Calculated properties

Task: estimate the DFT (LDA) result for MgCdZnTe3 (P63mc, hexagonal).
Answer: formation energy from the elements -0.50 eV atom⁻¹

Q: What does DFT-PBEsol give for Ca4ZnCuO6 (C2/m, monoclinic)?
A: The formation energy from the elements is -2.31 eV atom⁻¹.

Task: estimate the LAK result for Ca2PdH4 (I4/mmm, tetragonal).
Answer: formation energy from the elements -0.63 eV atom⁻¹

Q: What does DFT-r2SCAN give for Ag2HgSiTe4 (Pmn21, orthorhombic)?
A: The formation energy from the elements is -0.14 eV atom⁻¹.

Q: What does SevenNet-l3i5 (machine-learned potential) give for TiIr7 (Fm-3m, cubic)?
A: The formation energy from the elements is -0.39 eV atom⁻¹.

Q: What does PET-OMat-S (machine-learned potential) give for NaGeSb (R3m)?
A: The formation energy from the elements is -0.20 eV atom⁻¹.

Q: What does LAK give for Mg2CdZn2Se5 (R3m, rhombohedral) (remark: doubtful: it includes the strain energy of another functional's geometry)?
A: The formation energy from the elements is -1.08 eV atom⁻¹.

Task: estimate the r²SCAN+rVV10 result for CrFe4Pt (F-43m, cubic).
Answer: formation energy from the elements 0.13 eV atom⁻¹